compound & case & method & result \\
\hline
gaseous HfCl3(O2CH) & - & PBE0-D3(BJ) & shortest Hf-Cl distance, centre to ligand 2.309 Å; upper end of the range of central Hf to ligand Cl distances 2.323 Å; shortest Hf-O distance, centre to ligand 2.151 Å; upper end of the range of central Hf to ligand O distances 2.223 Å; IAO charge on the central Hf 1.38 e; QTAIM charge on the central Hf 2.53 e \\
gaseous HfCl4(AsH3) & name: (arsine)tetrachlorohafnium & ωB97X-D3(BJ) & shortest Hf–Cl bond length (central atom to ligand) 2.335 Å; largest Hf–Cl separation between centre and ligand 2.347 Å; hafnium–arsenic distance 2.869 Å; smallest angle between Hf–As and Hf–Cl bonds at the same Hf atom 80 °; largest As–Hf–Cl bond angle 180 °; θ_min(Cl–Hf–Cl) 100 ° \\
gaseous HfCl4(NH3) & name: amminetetrachlorohafnium & ωB97X-D3(BJ) & shortest Hf–Cl bond length (central atom to ligand) 2.342 Å; largest Hf–Cl separation between centre and ligand 2.354 Å; hafnium–nitrogen distance 2.394 Å; θ_min(Cl–Hf–Cl) 99 °; maximum Cl-Hf-Cl angle 118 °; smallest angle between Hf–Cl and Hf–N bonds at the same Hf atom 81 ° \\
gaseous HfCl3(NCO)⁺ & doublet, cation of: trichloro(isocyanato)hafnium & ωB97X-D3(BJ) & shortest Hf–Cl bond length (central atom to ligand) 2.277 Å; largest Hf–Cl separation between centre and ligand 2.282 Å; hafnium–nitrogen distance 2.216 Å; θ_min(Cl–Hf–Cl) 114 °; maximum Cl-Hf-Cl angle 115 °; smallest angle between Hf–Cl and Hf–N bonds at the same Hf atom 95 ° \\
gaseous HfCl4(SMe2) & name: tetrachloro(dimethyl sulfide)hafnium & ωB97X-D3(BJ) & shortest Hf–Cl bond length (central atom to ligand) 2.340 Å; largest Hf–Cl separation between centre and ligand 2.351 Å; hafnium–sulfur distance 2.738 Å; θ_min(Cl–Hf–Cl) 99 °; maximum Cl-Hf-Cl angle 121 °; smallest angle between Hf–Cl and Hf–S bonds at the same Hf atom 79 ° \\
gaseous HfCl3(NMe2) & - & PBE0-D3(BJ) & shortest Hf-Cl distance, centre to ligand 2.323 Å; upper end of the range of central Hf to ligand Cl distances 2.333 Å; Hf-N internuclear separation (center-ligand) 1.970 Å; IAO charge on the central Hf 1.27 e; QTAIM charge on the central Hf 2.42 e \\
gaseous HfCl3(OCH2CF3)⁺ & doublet, rearranged, cation of: trichloro(2,2,2-trifluoroethoxo)hafnium & ωB97X-D3(BJ) & Hf-Cl distance (min.) 2.286 Å; hafnium–oxygen distance 1.908 Å \\
gaseous HfCl3(NSi2H6) & name: trichloro(disilylamido)hafnium & ωB97X-D3(BJ) & shortest Hf–Cl bond length (central atom to ligand) 2.329 Å; largest Hf–Cl separation between centre and ligand 2.342 Å; hafnium–nitrogen distance 2.009 Å; θ_min(Cl–Hf–Cl) 108 °; maximum Cl-Hf-Cl angle 115 °; smallest angle between Hf–Cl and Hf–N bonds at the same Hf atom 101 ° \\
gaseous HfCl4(SMe2)⁺ & doublet, cation of: tetrachloro(dimethyl sulfide)hafnium & ωB97X-D3(BJ) & shortest Hf–Cl bond length (central atom to ligand) 2.288 Å; largest Hf–Cl separation between centre and ligand 2.368 Å; hafnium–sulfur distance 3.632 Å; θ_min(Cl–Hf–Cl) 104 °; maximum Cl-Hf-Cl angle 113 °; smallest angle between Hf–Cl and Hf–S bonds at the same Hf atom 54 ° \\
gaseous HfCl4(thf) & thf: tetrahydrofuran & PBE0-D3(BJ) & shortest Hf-Cl distance, centre to ligand 2.339 Å; upper end of the range of central Hf to ligand Cl distances 2.352 Å; Hf-O internuclear separation (center-ligand) 2.288 Å; IAO charge on the central Hf 1.24 e; QTAIM charge on the central Hf 2.50 e \\
gaseous HfCl3(O2CH)⁺ & doublet, cation of: trichloro(formato)hafnium & ωB97X-D3(BJ) & shortest Hf–Cl bond length (central atom to ligand) 2.268 Å; largest Hf–Cl separation between centre and ligand 2.425 Å; center–ligand internuclear distance R(Hf–O) 2.110 Å; θ_min(Cl–Hf–Cl) 66 °; maximum Cl-Hf-Cl angle 114 °; smallest angle between Hf–Cl and Hf–O bonds at the same Hf atom 98 ° \\